| formula | space group | system | method | remark | energy of substitution [eV] |
|---|---|---|---|---|---|
| Ni4Ti3 | R-3 | substitutional zirconium on the titanium site, 1 in 12 | HSE06 | doubtful: it includes the strain energy of another functional's geometry | -0.04 |
| Ga2Mg5Ca | Immm | substitutional germanium on the gallium site, 1 in 6 | PBEsol | - | -0.31 |